Computed values

| Crystal | Space group | Functional | Net moment [μB per atom] |
|---|---|---|---|
| tetragonal Ni2ScSi3 | I4/mmm | GGA-PBE | 0.00 |
| tetragonal Cs2F6MnRb | I4/mmm | PBE+U | 0.40 |